Computed values

Task: estimate the r2SCAN+U result for MnInCrO4 [Imma].
Answer: average on-site plus induced spin moment μs per Mn 5 Bohr magnetons and average on-site plus induced spin moment μs per Cr 3 Bohr magnetons

Task: estimate the r2SCAN result for KCu6Cl12 [R-3].
Answer: average on-site plus induced spin moment μs per Cu 0.83 Bohr magnetons